First-principles data

Crystal; System; Theory; Remark; Result
Ge diffusion along the coincidence interface of Ir(111) with O-terminated α-quartz SiO2(0001); commensurate 13:4 interface supercell, rotated 13.9°, SiO2 strained -0.4%/-0.4%; RPBE; "the same calculation in r2SCAN missed its lab check; an idealized interface"; "relative energy of substitutional Ge, referenced to the most stable Ge state there 0.12 eV; substitutional germanium–iridium vacancy pair energy relative to the most stable germanium state there 0.00 eV"
lateral Ge transport along the coincidence interface of the (111) face of Cu with the Si-terminated (111) face of 3C-SiC; commensurate 13:9 interface supercell, rotated 13.9°, SiC strained -1.4%/-1.4%; DFT (r2SCAN); "this method missed its lab check; an idealized interface"; "relative energy of substitutional Ge, referenced to the most stable Ge state there 0.00 eV; substitutional germanium–copper vacancy pair energy relative to the most stable germanium state there 0.93 eV"
Ge diffusion along the (11-22)[1-100] symmetric tilt grain boundary in hcp Ru; -; DFT (PBEsol); the same calculation in r2SCAN missed its lab check; "relative energy of substitutional Ge, referenced to the most stable Ge state there 0.00 eV; substitutional germanium–ruthenium vacancy pair energy relative to the most stable germanium state there 2.04 eV"
Ge diffusion along the coincident-site Ru(0001)/TiN(111) heterointerface (Ti-terminated TiN); commensurate 16:13 interface supercell, rotated 13.9°, TiN strained 0.3%/0.3%; DFT (PBEsol); "the same calculation in r2SCAN missed its lab check; an idealized interface"; "relative energy of substitutional Ge, referenced to the most stable Ge state there 0.00 eV; substitutional germanium–ruthenium vacancy pair energy relative to the most stable germanium state there 1.47 eV"